With MACE-MPA-0 (machine-learned potential), we obtain for Ge₂BiSb₃Te₈ (space group Pm) (remark: doubtful: it includes the strain energy of another functional's geometry) an enthalpy of mixing ΔH_mix from the R3̄m end members GeBi₂Te₄ and GeSb₂Te₄ of 1.517 meV/atom.